Calculated properties

Compound & Symmetry & Case & Theory & Remark & Change in rigid work of separation per Ta atom relative to the pure crystal [eV] & Maximum traction under rigid separation (estimated at the r2SCAN peak-traction opening) [GPa] & Relative change in peak traction compared with the pure crystal, estimated at the r2SCAN peak opening [%] \\
\hline
cubic Cu & Fm$\bar{3}$m, #225 & cleavage along a (111) plane doped with Ta at Cu sites, 4.52 Ta atoms/nm² (1 per 4 primitive surface cells), charge-neutral supercell, cleaved between atomic layers 2.06 Å apart & PBEsol on rescaled r2SCAN geometries & not checked against measurements & 0.13 & 24.5 & 3.1 \\